Simulation summary

When orthorhombic PtPdNa<sub>2</sub>P<sub>2</sub>S<sub>8</sub> (Fmmm) is calculated with r2SCAN, the static dielectric constant is 8. We ran PBEsol on rhombohedral LaCaAsS (R3m) (remark: doubtful) and found that its static dielectric constant is 23. We ran r2SCAN on trigonal Ti<sub>2</sub>ZrZn<sub>3</sub>N<sub>6</sub> (P31m) and found that its static dielectric constant is 126. We ran PBEsol on trigonal Zn<sub>5</sub>MgTe<sub>6</sub> (P3m1) (remark: doubtful) and found that its static dielectric constant is 11. We ran PBEsol on tetragonal NaScBa<sub>2</sub>O<sub>4</sub> (P4/mmm) (remark: doubtful) and found that its static dielectric constant is 33. When rhombohedral VKCl<sub>6</sub> (R-3) is calculated with PBEsol (remark: doubtful), the static dielectric constant is 19. We ran r2SCAN+D3(BJ)-ATM on monoclinic ordered Mg<sub>0.25</sub>Zn<sub>0.75</sub>Se (Pm) and found that its static dielectric constant is 9. When rhombohedral potassium niobium oxide ((11-20) in-plane biaxial strain of +1%) is calculated with r2SCAN, the static dielectric constant is 29. In the lab, unstrained KNbO3 (Amm2) shows a static permittivity of 700 (293 K, approximate value). When monoclinic ordered NaIn<sub>0.5</sub>Al<sub>0.5</sub>SeS (C2) is calculated with PBEsol, the static dielectric constant is 8. We ran r2SCAN on Mg5S4Se (R3m) and found that its static dielectric constant is 6. We ran r2SCAN+D3(BJ)-ATM on tetragonal MgCs<sub>2</sub>I<sub>2</sub>Cl<sub>2</sub> (I4/mmm) (uniaxial [100] strain of -0.75%) and found that its static dielectric constant is 10. We ran r2SCAN on cubic TiAg<sub>3</sub>LiS<sub>4</sub> (P-43m) and found that its static dielectric constant is 25.